β-Sn(110) surface (outermost layer a half layer of Sn, subsurface Sn) was studied in r2SCAN, where its surface energy equals 0.6 J/m². As measured, Sn (I41/amd) has a mean surface energy of 0.68 J/m² (at the melting point).

S replacing N in alpha-TiNBr was studied in r²SCAN+rVV10 with HSE06 band edges (remark: further charges may be stable), where its transition level below conduction band (+1/0) equals 0.01 eV.

Within r2SCAN, Na<sub>2</sub>CuF<sub>4</sub>(10-2) surface (P2<sub>1</sub>/c, No. 14) (outermost layer Na, subsurface F, from the bulk band edges) is found to have an electron affinity of 3.6 eV.

Within r²SCAN on a learned potential's paths, vacancy-mediated Ti self-diffusion in TiCo<sub>2</sub>Al<sub>3</sub> (P4/mmm, No. 123) (path: the easiest) is found to have a migration barrier of 1.52 eV.